DFT results

ScHf5N5 in C2/m, dilute Ga solute / r2SCAN meta-GGA / ΔH_sol(Ga on Hf site) 2.81 eV / solution energy of Ga on the Hf site at saturation 3.88 eV / relaxation volume of Ga on the Hf site 0.8 Å³